Simulation summary

## SrZnO2 in Pnma
r2SCAN results
crystallographic density Dx: 5.59 g cm⁻³
energy relative to the most stable decomposition products: -13 meV/atom
crystal binding energy relative to isolated atoms: 4.56 eV per atom

## HgGa3 in R-3m
r2SCAN+rVV10 results
crystallographic density Dx: 8.80 g cm⁻³
energy relative to the most stable decomposition products: 132 meV/atom
crystal binding energy relative to isolated atoms: 2.33 eV per atom
total DOS at the Fermi energy: 0.32 per eV per atom

## hexagonal As2 Ba1 In2 in P6_3/mmc, No. 194
HSE06 results
crystallographic density Dx: 5.67 g cm⁻³

## Ta2SiCS4 in P-3m1
r2SCAN+rVV10 results
crystallographic density Dx: 6.54 g cm⁻³
energy relative to the most stable decomposition products: 70 meV/atom
crystal binding energy relative to isolated atoms: 6.11 eV per atom
total DOS at the Fermi energy: 0.16 per eV per atom

## LuThNH3 in P3m1
r2SCAN results
crystallographic density Dx: 10.61 g cm⁻³
energy relative to the most stable decomposition products: 141 meV/atom
crystal binding energy relative to isolated atoms: 4.65 eV per atom
total DOS at the Fermi energy: 0.29 per eV per atom

## hexagonal tungsten bronze RbW3O9 in P6/mmm, No. 191
r2SCAN results
crystallographic density Dx: 7.19 g cm⁻³
energy relative to the most stable decomposition products: -11 meV/atom
crystal binding energy relative to isolated atoms: 6.24 eV per atom
total DOS at the Fermi energy: 0.11 per eV per atom

## hexagonal B1 Ge1 Li1 O4 in P6_3, No. 173
r2SCAN+rVV10 results
crystallographic density Dx: 2.75 g cm⁻³
crystal binding energy relative to isolated atoms: 5.54 eV per atom

## half-Heusler TiPdSn
r2SCAN+rVV10 results
crystallographic density Dx: 7.80 g cm⁻³
energy relative to the most stable decomposition products: -83 meV/atom
crystal binding energy relative to isolated atoms: 4.92 eV per atom

## tetragonal P2 Ru2 Th1 in I4/mmm, No. 139
r2SCAN results
crystallographic density Dx: 9.70 g cm⁻³
energy relative to the most stable decomposition products: 58 meV/atom
crystal binding energy relative to isolated atoms: 6.14 eV per atom
total DOS at the Fermi energy: 0.49 per eV per atom

## tetragonal As2 Mn3 in P4_2/nmc, No. 137
r2SCAN+rVV10 results
crystallographic density Dx: 5.14 g cm⁻³
crystal binding energy relative to isolated atoms: 3.69 eV per atom

## hexagonal Cd1 Pd3 Tl2 in P6/mmm, No. 191
HSE06 results
crystallographic density Dx: 10.84 g cm⁻³

## trigonal Ca2 La1 P2 in P-3m1, No. 164
optB86b-vdW results
crystallographic density Dx: 2.99 g cm⁻³
energy relative to the most stable decomposition products: 97 meV/atom
total DOS at the Fermi energy: 0.35 per eV per atom